Simulation summary

WMoGeSi3 (P4mm), +1.2% biaxial strain in the (001) plane by DFT-LDA => strain energy Es 5.905 meV/atom, average in-plane stress (σxx + σyy)/2 (tensile > 0) 5.754 GPa
hexagonal NTi (P63/mmc), +2% uniaxial strain along [11-20] by GFN1-xTB (tight binding) => strain energy Es 4.168 meV/atom, uniaxial stress σ (positive in tension) 6.443 GPa
VPt2Si3 (Pmc21), +3% biaxial strain in the (001) plane by r²SCAN (remark: doubtful) => strain energy Es 27.60 meV/atom
ZrAs2 (Pnma), +1.5% biaxial strain in the (100) plane by PET-OMAD-S (machine-learned potential) => strain energy Es 5.648 meV/atom, average in-plane stress (σxx + σyy)/2 (tensile > 0) 3.165 GPa
tetragonal Fe (I4/mmm), -0.8% uniaxial strain along [100] by MEAM (force field) (remark: doubtful) => strain energy Es 0.290 meV/atom, uniaxial stress σ (positive in tension) -1.024 GPa
ZrRuN2 (R-3m), +1.5% uniaxial strain along [11-20] by optB88-vdW => strain energy Es 3.193 meV/atom, uniaxial stress σ (positive in tension) 6.479 GPa
cubic Cl3CsPb (Pm-3m), +0.8% biaxial strain in the (111) plane by PET-OMat-S (machine-learned potential) => strain energy Es 0.345 meV/atom, average in-plane stress (σxx + σyy)/2 (tensile > 0) 0.187 GPa
zinc-blende AlP (F-43m), -0.75% uniaxial strain along [001] by PET-MAD-S 1.6+D3(BJ) (machine-learned potential) => strain energy Es 0.261 meV/atom, uniaxial stress σ (positive in tension) -0.591 GPa